Calculations on the reaction MoH((CH3)3CN)2Cl* → Mo((CH3)3CN)2Cl* + H* on Mo(110) with harmonic transition-state theory on r2SCAN+rVV10//rev-vdW-DF2 (remark: the same calculation in rev-vdW-DF2 missed its lab check on barriers) yield a log10 of the reverse rate constant in s⁻¹ at 300 °C, per site at unit coverages of 11.9.